First-principles data

Q: What does CCSD(T)//ωB97X-D3(BJ) give for the gas-phase dissociative ionization e⁻ + SiEt(NMe2) → SiEt⁺ + NMe2 + 2 e⁻ (remark: not checked against measurements)?
A: The thermochemical threshold energy at 0 K is 10.88 eV.